At the DFT-PBEsol level, EuCo4P3 [P4/mmm] (-2% biaxial strain in the (001) plane) shows a mean atomic volume of 13.0 Å^3/atom.

At the r2SCAN+SOC level, SrPt2AlGe [P4/nmm] shows a mean atomic volume of 19.6 Å^3/atom.

At the DFT-r2SCAN level, Ti5Pb [Cmmm] (-0.5% biaxial strain in the (001) plane) shows a mean atomic volume of 18.2 Å^3/atom.

According to MACE-MPA-0 (machine-learned potential), Co4AuSn5 [P4/mmm] has a mean atomic volume of 17.0 Å^3/atom.